First-principles data

L12 NbRu3 [Pm-3m], (311) surface, 7.0 Å film
functional: GGA-PBEsol
density of states N(E) averaged over approximately EF ± 0.2 eV: 1.111 states/eV per atom

SrPdP [I4_1md, tetragonal], (100) facet, 10.5 Å thick film
functional: r²SCAN
density of states N(E) averaged over approximately EF ± 0.2 eV: 0.520 states/eV per atom

La4HfAs5 [I4, tetragonal], (110) facet, 13.3 Å thick film
functional: r²SCAN
density of states N(E) averaged over approximately EF ± 0.2 eV: 0.252 states/eV per atom

La2RuPd [Fm-3m, cubic], (110) facet, 10.1 Å thick film
functional: GGA-PBEsol
density of states N(E) averaged over approximately EF ± 0.2 eV: 0.659 states/eV per atom

Nb2Au [P4/nmm, tetragonal], (100) facet, 5.0 Å thick film
functional: HISS+SOC
density of states N(E) averaged over approximately EF ± 0.2 eV: 0.492 states/eV per atom

AuAgSn2 [P2_1/m, monoclinic], (001) facet, 7.0 Å thick film
functional: GGA-PBEsol
density of states N(E) averaged over approximately EF ± 0.2 eV: 0.387 states/eV per atom

Au3In2Sn, (010)-cut slab, approximately 8 Å thick, indexed in the ordered unit cell, with Ag on the outermost In sites
functional: GGA-PBEsol
remark: doubtful
density of states N(E) averaged over approximately EF ± 0.2 eV: 0.318 states/eV per atom

Pd2AuCuSn4, (10-10) film, about 11 Å thick, with Sb for the outermost Sn
functional: HSE
density of states N(E) averaged over approximately EF ± 0.2 eV: 0.383 states/eV per atom

CaYO4 [Cm, monoclinic], (010) facet, 3.7 Å thick film
functional: r²SCAN
density of states N(E) averaged over approximately EF ± 0.2 eV: 1.184 states/eV per atom

Pd4CuIn [C2/m, monoclinic]
functional: LDA
density of states N(E) averaged over approximately EF ± 0.2 eV: 0.430 states/eV per atom

HfZr2STe5 [Cm, monoclinic]
functional: LDA
density of states N(E) averaged over approximately EF ± 0.2 eV: 0.248 states/eV per atom

Hf2RuGe2 [P4/mbm, tetragonal]
functional: HSE
density of states N(E) averaged over approximately EF ± 0.2 eV: 0.233 states/eV per atom

WRu2 [I4_1/amd, tetragonal], (001) facet, 5.9 Å thick film
functional: HSE
density of states N(E) averaged over approximately EF ± 0.2 eV: 0.869 states/eV per atom

Ti2MnIn [P4/mmm], (110) surface, 6.4 Å film
functional: HISS
density of states N(E) averaged over approximately EF ± 0.2 eV: 0.394 states/eV per atom

Au4Si [I-42m, tetragonal], (110) facet, 12.0 Å thick film
functional: GGA-PBEsol
density of states N(E) averaged over approximately EF ± 0.2 eV: 0.169 states/eV per atom

NiCu5 [Amm2, orthorhombic]
functional: vdW-DF2
density of states N(E) averaged over approximately EF ± 0.2 eV: 0.415 states/eV per atom